Calculated properties

[RPBE//rev-vdW-DF2] reaction Si(CH3)2(N(C(CH3)(NCH3))(CH3))* → Si(CH3)(N(C(CH3)(NCH3))(CH3))* + CH3* on Ru(0001): reaction barrier measured from the adsorbed reactant = 0.34 eV
[B2GP-PLYP-D3(BJ)//ωB97X-D3(BJ)] gas-phase dissociative electron attachment e⁻ + SnEtCl3 → SnEtCl2 + Cl⁻ (remark: not checked against measurements): thermodynamic energy threshold E_thr at 0 K = 0.18 eV